Computed values

- Cs₂Sn₂Cl₃I₃ [P-4m2]: HSE06@PBE computed electronic band gap 0.61 eV
- SbGaPAs [R3m]: LDA (remark: doubtful: it relaxed to a cell whose proportions differ from the given one's by over 8%) volume 26.0 Å³/atom